First-principles data

Ga3AlP4 (P-43m), Ta substitutional on Ga, ordered alloy | r2SCAN (remark: the spin is unsure) | unpaired electrons (charge +2): 0.0 | unpaired electrons (charge +1): 1 | unpaired electrons (charge 0): 2 | local moment on the Ta atom (charge +1, in its PAW sphere): 0.59 μB | local moment on the Ta atom (charge 0, in its PAW sphere): 1.12 μB
HCHO* dissociation to CH2* and O* on the Rh(111) surface at a Cp precoverage of 1.9 nm⁻², simulation cell of 1.57 nm² in the surface plane | harmonic transition-state theory on r2SCAN+rVV10//rev-vdW-DF2 (remark: the same calculation in rev-vdW-DF2 missed its lab check on clean surfaces' barriers; any barrier to entering the layer is left out; the slab's lower magnetic state isn't used) | log10 of the reaction probability per collision from the gas (300 °C, if the layer doesn't block it): -1.9
the reaction cyclo[C(CHCH)CCCHCH]* → CHCHCCHCHCC* on Al-terminated NiAl(100) | RPBE//rev-vdW-DF2 | activation barrier from the adsorbed reactant: 2.07 eV
reactant complex of the gas-phase ligand exchange Sc(MeCp)3 + Al(CH3)3 → Sc(MeCp)2(CH3) + Al(MeCp)(CH3)2, singlet spin state | PBE0-D3(BJ)//ωB97X-D3(BJ) (remark: not checked against measurements) | enthalpy at 298 K relative to the separated reactants: -61.5 kJ/mol